Simulation summary

crystal & symmetry & case & functional & remark & result \\
\hline
the reaction CH2CCH* + O* → CH2CC* + OH* on Cu(111) & - & - & harmonic transition-state theory on optB88-vdW//rev-vdW-DF2 & the same calculation in rev-vdW-DF2 missed its lab check on barriers & log10 of the forward reaction rate per site in s⁻¹ at unit coverages and 200 °C 5.6; log10 of the forward reaction rate per site in s⁻¹ at unit coverages and 300 °C 6.9; log10 of the forward reaction rate per site in s⁻¹ at unit coverages and 400 °C 7.8; base-10 logarithm of the per-site reverse rate constant in s⁻¹ at 300 °C and unit coverages 5.5 \\
OH-terminated 4H-SiC(0001) (one OH per surface Si atom) & - & band of the Si-O stretch of OH bonded to Si (mixed with the motion of the slab's own bonds; 2 modes per cell) at the reacting site before the step O-H* + SiMe3(NMe2) → O-SiMe3* + HNMe2, computational cell 1.0 nm² in area & r²SCAN+rVV10 & an idealized termination & minimum harmonic wavenumber among the band's modes 852 cm⁻¹; highest harmonic normal-mode frequency within the band 872 cm⁻¹; harmonic wavenumber for polarization perpendicular to the surface 872 cm⁻¹; harmonic wavenumber ν̃ probed by an in-plane electric field 862 cm⁻¹ \\
a-HfO₂ slab with 6.7 surface OH per nm² & - & reaction O-H* + IMe → O* and (IMe·H)* (IMe = 1,3-dimethylimidazol-2-ylidene), 1.19 nm² supercell, gas pressure 10 Pa & transition-state theory on optB88-vdW//r²SCAN+rVV10 & r2SCAN+rVV10 missed its lab check on sticking probabilities; no saddle was found; one patch of a glass that a learned potential made; the product can fall back, so it assumes a further step that takes 1 s & common logarithm of the net per-site reaction rate in s⁻¹ at 150 °C, competition from other reactions ignored -1.2; common logarithm of the net per-site reaction rate in s⁻¹ at 250 °C, competition from other reactions ignored -0.9; common logarithm of the net per-site reaction rate in s⁻¹ at 350 °C, competition from other reactions ignored -1.3; common logarithm of the net per-site reaction rate in s⁻¹ at 450 °C, competition from other reactions ignored -2.9 \\
α-quartz SiO₂ & P3₂21 & hafnium atom occupying a silicon lattice site paired with an interstitial hydrogen atom, total magnetic moment 0 μB for q = +1 and 1 μB for q = 0 & DD-r²SCAN & one charge is never the lowest (negative U); such values missed their lab check & vertical transition energy for radiative electron capture, initial charge state +1 1.46 eV; vertical photoionization energy for electron emission from charge state 0 5.05 eV; vertical emission energy for radiative capture of a hole by the defect in charge state 0 5.53 eV; vertical photoionization energy for hole emission from charge state +1 9.12 eV \\